{"compound": "(110)-oriented tetragonal Mg2 Nb1 Pd3 surface", "space_group": "P4/mmm, No. 123", "system": "d_slab = 8.2 Å", "method": "SG4", "DOS near EF (about ±0.2 eV) [states/eV per atom]": 0.602}
{"compound": "La2Ni2Ga", "space_group": "P4/mbm", "system": "(100) surface, 10.8 Å film", "method": "r²SCAN", "DOS near EF (about ±0.2 eV) [states/eV per atom]": 0.838}
{"compound": "(110)-oriented tetragonal Ir1 Pt1 W2 surface", "space_group": "P4/mmm, No. 123", "system": "d_slab = 9.6 Å", "method": "r2SCAN+rVV10+SOC", "remark": "doubtful", "DOS near EF (about ±0.2 eV) [states/eV per atom]": 0.712}
{"compound": "CaMgYZn", "space_group": "P4mm", "system": "(110) surface, 12.6 Å film", "method": "HSE12s", "DOS near EF (about ±0.2 eV) [states/eV per atom]": 0.787}
{"compound": "(110)-oriented cubic Al1 Cu1 Nb1 Ni1 surface", "space_group": "F-43m, No. 216", "system": "d_slab = 6.3 Å", "method": "r2SCAN+rVV10", "DOS near EF (about ±0.2 eV) [states/eV per atom]": 0.619}
{"compound": "tetragonal Fe2 Ni2 Pd1 Pt1", "space_group": "P4/mmm, No. 123", "method": "r2SCAN+rVV10", "DOS near EF (about ±0.2 eV) [states/eV per atom]": 0.920, "spin polarization near EF [%]": -65.05, "maximum site-projected spin moment [Bohr magnetons]": 3.167}
{"compound": "Zr3NbN4", "space_group": "R-3m", "system": "(11-20) surface, 6.4 Å film", "method": "r2SCAN+rVV10", "DOS near EF (about ±0.2 eV) [states/eV per atom]": 0.496}
{"compound": "Ni4 Rh3", "system": "(001) thin film, ~12 Å thick ({100} of the parent cubic lattice), outermost Rh replaced by Co", "method": "PBEsol", "remark": "doubtful", "DOS near EF (about ±0.2 eV) [states/eV per atom]": 1.439, "maximum site-projected spin moment [Bohr magnetons]": 1.948}